First-principles data

crystal, system, functional, remark, result
gaseous FeF(CO)4, name: tetracarbonylfluoroiron, ωB97M-V//ωB97X-D3(BJ), -, weight of Fe-centered 3d orbitals in the relaxed anion's excess-electron orbital 61 %; weight of C-centered 2p orbitals in the relaxed anion's excess-electron orbital 18 %; weight of O-centered 2p orbitals in the relaxed anion's excess-electron orbital 12 %; weight of C-centered 2s orbitals in the relaxed anion's excess-electron orbital 4 %; r.m.s. radius of the attached electron's orbital in the geometry-optimised anion 1.5 Å
gaseous Fe(NO)2, name: dinitrosyliron, ωB97M-V//ωB97X-D3(BJ), spin-contaminated; a species has a lower electronic state than the one used; the ion may have a lower form, weight of Fe-centered 3d orbitals in the relaxed anion's excess-electron orbital 62 %; weight of Fe-centered 4s orbitals in the relaxed anion's excess-electron orbital 33 %; r.m.s. radius of the attached electron's orbital in the geometry-optimised anion 1.4 Å
gaseous FeI2, name: iron diiodide, ωB97M-V//ωB97X-D3(BJ), -, weight of Fe-centered 3d orbitals in the relaxed anion's excess-electron orbital 71 %; weight of Fe-centered 4s orbitals in the relaxed anion's excess-electron orbital 27 %; r.m.s. radius of the attached electron's orbital in the geometry-optimised anion 1.3 Å
gaseous FeI3, name: iron triiodide, ωB97M-V//ωB97X-D3(BJ), -, weight of Fe-centered 3d orbitals in the relaxed anion's excess-electron orbital 93 %; weight of Fe-centered 4s orbitals in the relaxed anion's excess-electron orbital 6 %; r.m.s. radius of the attached electron's orbital in the geometry-optimised anion 0.9 Å